First-principles data

According to r²SCAN, a (100)-oriented BaSF surface in C2/m, no. 12 (11.7 Å film) has an electron affinity of 0.87 eV.

According to r2SCAN+SOC, the (010) surface of BaIn2Ga in Amm2 (7.6 Å film) has an E_vac − E_F of 3.51 eV.